Y2PdAuAl4 (Amm2), (010) surface, 10.9 Å film | PET-MAD-S 1.6 (machine-learned potential) | surface energy γ: 1.50 J m⁻²